Compound; Method; Remark; Barrier to cross the sheet from its most stable binding site [eV]
single Mg atom on freestanding 1H-WSe2 monolayer with two adjacent Se column vacancies (four Se atoms missing); HSE06+rVV10 on r2SCAN+rVV10 geometries; "not checked against measurements; leaving the opening costs more"; 1.98
1T-TiS2 monolayer, free-standing, with adjacent upper-face and lower-face S vacancies at minimum separation and one Nb atom; RPBE on r2SCAN+rVV10 geometries; "not checked against measurements; the empty opening is metastable; assumes that the spin changes freely"; 1.14
one Cd atom on free-standing monolayer 1H-MoTe2 with two Te vacancies, one in each face and as close as they can be; rev-vdW-DF2 on r2SCAN+rVV10 geometries; "not checked against measurements; may not be converged; at its deepest site the atom has taken the place of one Mo, which it pushed off"; 0.84
isolated Mo atom on a suspended pristine 1T-SnS2 monolayer; HSE06+rVV10 on r2SCAN+rVV10 geometries; "not checked against measurements; assumes that the spin changes freely; a lower state that displaces an atom of the sheet isn't counted"; 1.86
one Zr atom on free-standing monolayer 1H-MoTe2 with two Te vacancies, one in each face and as close as they can be; RPBE on r2SCAN+rVV10 geometries; "not checked against measurements; leaving the opening costs more; at its deepest site the atom has taken the place of one Mo, which it pushed off"; 0.85
one Re atom on free-standing monolayer GaS with one S vacancy in the upper face; HSE06+rVV10 on r2SCAN+rVV10 geometries; "not checked against measurements; the top is a crossing of two electronic states; the highest hop lies on one face, not in the crossing; leaving the opening costs more"; 6.12